Computed values

According to r2SCAN on HSE06 geometries, a vacancy–indium defect pair (V_O–In_Hf) in m-HfO2 (charge +2, spin 1/2, on the O site with 3 Hf at a mean 2.08 Å, about C1 symmetry, nucleus: Hf with 7 O at 2.03 to 2.23 Å, 2.19 Å from the atom with the most spin) (remark: the isotropic part lacks core polarization) has an isotropic hyperfine coupling constant of ¹⁷⁷Hf of -13.2 MHz and a dipolar ¹⁷⁷Hf hyperfine coupling constant T (A∥ = a_iso + 2T) of 0.34 MHz.
According to PBE0-D3(BJ)/SMD//B3LYP-D4, HF-mediated Si–N bond breaking with H3O⁺ participation in the Si(NHSiH3)F2-NHSiH3 cluster model of SiN_x in aqueous media (3 further explicit waters, etchant at 1 mol/L, its parts already together, associative path) (remark: this method missed its lab check; a structure keeps a stray imaginary mode) has a first transition-state free energy with respect to infinitely separated reactants (silicon–fluorine bond formation and hydrogen transfer, 25 °C) of 45.6 kJ mol⁻¹.
At the r2SCAN level, hydrogen in an interstitial position in NbN [P-6m2, no. 187] (under 1 bar of H2, if no compound forms) (remark: not checked against measurements) shows a log₁₀ solubility of H (H/host atomic ratio) at 100 °C of -13.8, a log₁₀ solubility of H (H/host atomic ratio) at 400 °C of -9.4 and a log₁₀ solubility of H (H/host atomic ratio) at 800 °C of -7.4.
At the PBEsol level, the band of the wag of SiH2 bonded to I and O (one mode per cell) at the reacting site after the step O-H* + SiH2I2 → O-SiH2I* + HI on amorphous SiO2 surface with 4.1 OH groups per nm² (1.5 nm² cell) (remark: not checked against measurements; one small patch, and a learned potential made the glass; the product may have lower forms) shows an IR intensity per cell with the field normal to the surface of 0.6 km/mol.
At the PBE0-D3(BJ)//ωB97X-D3(BJ) level, the gas-phase ion-pair formation e⁻ + GeCl2(NHMe2) → GeCl(NHMe2)⁺ + Cl⁻ + e⁻ (remark: not checked against measurements) shows a 0 K thermochemical limit for the reaction of 6.71 eV.
According to r2SCAN with semicore states, an O atom (bonded to 1 In, 1 Ga and 2 Zn at 1.91 to 2.18 Å) in amorphous InGaZnO4 generated with a cooling rate of 270 K/ps (defect-free, quenched sample 7) (remark: such values missed their lab check; a learned potential made the glass) has a ¹⁷O NMR quadrupolar coupling parameter C_Q of 2.14 MHz.
According to ωB97X-D3(BJ), gaseous Ru(C4H6)⁺ (doublet, cation of: (butadiene)ruthenium) has a charge on the Ru atom from Hirshfeld population analysis (HPA) of 0.71 e, a Hirshfeld charge on the butadiene ligand of 0.29 e, a Hirshfeld spin population on the Ru atom of 1.02 and a Hirshfeld spin population on the butadiene ligand of -0.02.
At the ωB97M-V//ωB97X-D3(BJ) level, the gas-phase dissociative ionization e⁻ + GaH3(OMe2) → GaH2(OMe2) + H⁺ + 2 e⁻ (remark: not checked against measurements) shows a 0 K thermochemical limit for the reaction of 16.98 eV.